Computed values

intermediate of the gas-phase ligand exchange Sc(N(CH3)2)3 + AlH3 → ScH(N(CH3)2)2 + AlH2(N(CH3)2), singlet state, after bond formation but before bond cleavage by PBE0-D3(BJ)//ωB97X-D3(BJ) (remark: not checked against measurements) => enthalpy relative to the separated reactants at 298 K -218.9 kJ mol⁻¹
post-reaction complex of the ligand exchange CuCl + AlI3 → CuI + AlClI2 in the gas phase, spin singlet by ωB97M-V//ωB97X-D3(BJ) (remark: not checked against measurements) => enthalpy relative to the separated reactants at 298 K -221.2 kJ mol⁻¹
product complex of the gas-phase reaction Hf(CH3)2Cp2 + SiH(OSiH3)3 → HfH(CH3)Cp2 + Si(CH3)(OSiH3)3, singlet; second reactant: a molecular model of a hydride; surface modeled: silica by PW6B95-D3(BJ)//ωB97X-D3(BJ) (remark: not checked against measurements) => enthalpy relative to the separated reactants at 298 K -72.0 kJ mol⁻¹
an intermediate of the gas-phase ligand exchange WF6 + BCl3 → WClF5 + BCl2F, singlet, with both the old and the new bonds by r2SCAN-D4//ωB97X-D3(BJ) (remark: not checked against measurements) => enthalpy relative to the separated reactants at 298 K 55.5 kJ mol⁻¹
post-reaction complex of the ligand exchange VOCl3 + BH3 → VH(O)Cl2 + BH2Cl in the gas phase, spin singlet by PBE0-D3(BJ)//ωB97X-D3(BJ) (remark: not checked against measurements) => enthalpy relative to the separated reactants at 298 K -74.4 kJ mol⁻¹
pre-reactive complex for the oxidative addition reaction Pt(CH3)2 + HCl → PtH(CH3)2Cl in the gas phase, spin singlet by r2SCAN-D4//ωB97X-D3(BJ) (remark: not checked against measurements) => enthalpy relative to the separated reactants at 298 K -33.7 kJ mol⁻¹
the reactant complex of the gas-phase oxidative addition Ir(MeCp) + CH3CH2I → Ir(C2H5)(MeCp)I, triplet by PW6B95-D3(BJ)//ωB97X-D3(BJ) (remark: not checked against measurements; strong spin-orbit coupling is left out) => enthalpy relative to the separated reactants at 298 K -142.8 kJ mol⁻¹
oxidative-addition intermediate in the homogeneous gas reaction between Ni(CO)3 and HI that produces NiHI(CO)3, singlet state, after bond formation but before bond cleavage by PBE0-D3(BJ)//ωB97X-D3(BJ) (remark: not checked against measurements) => enthalpy relative to the separated reactants at 298 K -29.1 kJ mol⁻¹
product adduct of CH3OH and Si(OSiH3)3(OCH2CH3) resulting from the gas-phase reaction between CH3CH2OH and Si(OCH3)(OSiH3)3, singlet; second reactant: a molecular model of a methoxy group; surface modeled: silica by PW6B95-D3(BJ)//ωB97X-D3(BJ) (remark: not checked against measurements) => enthalpy relative to the separated reactants at 298 K -34.2 kJ mol⁻¹
reactant complex of the gas-phase abstraction Ru(chd)(CO)3 + OH → Ru(cyclo[CH2CHCHCHCHCH])(CO)3 + H2O, doublet; chd: 1,3-cyclohexadiene by PBE0-D3(BJ)//ωB97X-D3(BJ) (ωB97X-V for some structures) (remark: not checked against measurements) => enthalpy relative to the separated reactants at 298 K -104.0 kJ mol⁻¹
the product complex of the gas-phase ligand exchange WO2Cl2 + Si2H6 → WH(O)2Cl + SiH3SiH2Cl, singlet by PW6B95-D3(BJ)//ωB97X-D3(BJ) (remark: not checked against measurements) => enthalpy relative to the separated reactants at 298 K 18.4 kJ mol⁻¹
the reactant complex of the gas-phase ligand exchange RuF5 + AlCl3 → RuClF4 + AlCl2F, quartet by r2SCAN-D4//ωB97X-D3(BJ) (remark: not checked against measurements; spin-contaminated) => enthalpy relative to the separated reactants at 298 K -80.2 kJ mol⁻¹
the reactant complex of the gas-phase ligand exchange AlCl3 + AlH(CH3)2 → AlHCl2 + Al(CH3)2Cl, singlet by PBE0-D3(BJ)//ωB97X-D3(BJ) (remark: not checked against measurements) => enthalpy relative to the separated reactants at 298 K -127.1 kJ mol⁻¹
reactant complex of the gas-phase oxidative addition Rh(acac) + SiH2Cl2 → RhH(SiHCl2)(acac), triplet; acac: acetylacetonate by ωB97M-V//ωB97X-D3(BJ) (remark: not checked against measurements; a ground state's spin is unsure) => enthalpy relative to the separated reactants at 298 K -70.5 kJ mol⁻¹
entrance-channel complex of the gas-phase WCl6 + SiCl3 → WCl5 + SiCl4 abstraction, total electron spin 1/2 by PW6B95-D3(BJ)//ωB97X-D3(BJ) (remark: not checked against measurements; strong spin-orbit coupling is left out) => enthalpy relative to the separated reactants at 298 K -15.2 kJ mol⁻¹
post-reaction complex of the ligand exchange HfF4 + SiH2Cl2 → HfClF3 + SiH2ClF in the gas phase, spin singlet by PBE0-D3(BJ)//ωB97X-D3(BJ) (remark: not checked against measurements) => enthalpy relative to the separated reactants at 298 K -50.6 kJ mol⁻¹